When ordered GeS₀.₅Te₁.₅ (space group Cm, #8) (biaxially strained by +0.8% in the (001) plane) is calculated with HSE06+D3(BJ) (remark: doubtful: a label or description may not fit the structure that was computed), the volume is 31.0 Å³ per atom.
We ran LDA on ordered Cd₀.₄Hg₀.₆S₀.₂Te₀.₈ (space group Cm, #8) (-0.8% strain applied along the [010] axis) and found that its volume is 31.6 Å³ per atom.
When CuAgZnSiTe₄ (space group I4̄, #82) is calculated with GGA-PBEsol, the volume is 27.5 Å³ per atom.
When Al₂RuPd (space group Fm3̄m, #225) is calculated with MS2, the volume is 13.5 Å³ per atom.
When YCuSnSe₂S (space group Cc, #9) (biaxially strained by -1.2% in the (100) plane) is calculated with SevenNet-l3i5 (machine-learned potential), the volume is 23.6 Å³ per atom.
We ran HSE on ScCuPtSn (space group F4̄3m, #216) and found that its volume is 17.0 Å³ per atom.
We ran GGA-PBEsol on YAgCuIn (space group F-43m) and found that its volume is 19.0 Å³ per atom.
We ran PET-OMAD-S (machine-learned potential) on ordered Si₀.₅Ge₀.₅C (space group P4̄m2, #115) and found that its volume is 11.1 Å³ per atom.
When CaMgGe (space group F4̄3m, #216) is calculated with PBEsol+D3, the volume is 24.7 Å³ per atom.
We ran r2SCAN+D3(BJ) on K₂HfTeO₆ (space group Fm3̄m, #225) (+1.2% strain applied along the [001] axis) and found that its volume is 12.8 Å³ per atom.
We ran r2SCAN+SOC on NbTi₃C₂ (space group Pm, #6) and found that its volume is 13.4 Å³ per atom.
We ran HSE on Ba₂Au₄ZnGaIn₂ (space group C222, #21) and found that its volume is 25.1 Å³ per atom.
We ran GGA-PBEsol on LaPtAsO6 (space group P312) and found that its volume is 12.9 Å³ per atom.
When ordered Ti₀.₅Hf₀.₅B (space group Amm2, #38) is calculated with GGA-PBEsol, the volume is 11.6 Å³ per atom.
We ran MACE-MPA-0 (machine-learned potential) on BaPtAs₂ (space group P2/m, #10) and found that its volume is 26.3 Å³ per atom.
We ran PET-OMat-S (machine-learned potential) on Rb₂Te₅ (space group C2/m, #12) and found that its volume is 41.6 Å³ per atom.
We ran HISS+SOC on MgAl₃ (space group Pm3̄m, #221) and found that its volume is 17.4 Å³ per atom.
When HfZrCO (space group R3m, #160) is calculated with SevenNet-0 (machine-learned potential), the volume is 12.6 Å³ per atom.
We ran TM on chalcopyrite-type CuPN₂ (+2.4% strain applied along the [001] axis) and found that its volume is 9.6 Å³ per atom.
We ran HSE on ordered SrMgSi₀.₅Ge₀.₅ (space group P4mm, #99) (-2.25% strain applied along the [110] axis) and found that its volume is 25.7 Å³ per atom.
We ran r2SCAN+SOC on HfTaGaC (space group P3̄m1, #164) (biaxially strained by -1% in the (112̄0) plane) and found that its volume is 14.9 Å³ per atom.
We ran SevenNet-l3i5 (machine-learned potential) on Li₂CdGeSe₂Te₂ (space group C2, #5) and found that its volume is 28.5 Å³ per atom.
When RuPd₂NiGe₂ (space group P4̄m2, #115) (+1% strain applied along the [001] axis) is calculated with HSE, the volume is 14.3 Å³ per atom.
When cadmium diarsenide (space group I4₁22, #98) is calculated with optPBE-vdW, the volume is 26.7 Å³ per atom.